{"compound": "YZnGa", "space_group": "P63mc", "system": "at 4 GPa", "method": "HSE06", "theoretical E_gap [eV]": 0.0}
{"compound": "Ru3AgCu2", "space_group": "P4/mmm, No. 123", "method": "r2SCAN", "theoretical E_gap [eV]": 0.0}
{"compound": "Ge2Si3C3", "space_group": "P3m1, No. 156", "system": "sheared by +3% between the [11-20] and [1-100] axes", "method": "PBEsol", "remark": "without LO-TO splitting", "highest optical phonon frequency at Γ [cm⁻¹]": 802}
{"compound": "LaScPS", "space_group": "R3m, No. 160", "system": "in the LaYPS lattice", "method": "r2SCAN", "300 K lattice-scattering resistivity in the basal plane [μΩ·cm]": 25.52, "c-axis resistivity due to electron-phonon scattering at 300 K [μΩ·cm]": 26.99, "electron-phonon interaction constant lambda": 0.322, "electron mean free path at 300 K [nm]": 7.242}